Computed values

According to DFT (PBEsol), Mg5In2Ga in I4/mmm has an incompressibility of 44 GPa.